Simulation summary

r2SCAN+rVV10 run on one Pd atom on free-standing monolayer GaS with one S vacancy in the upper face, at the transition state for passing through finished: out-of-plane position relative to the sheet center plane = -1.18 Å, Bader charge of Pd = -0.14 e, atomic moment of palladium by Hirshfeld analysis = 0.00 μ_B, total spin moment of the cell = 0 μ_B, nearest-neighbour Pd–Ga distance = 2.34 Å, nearest-neighbour Pd–S distance = 2.45 Å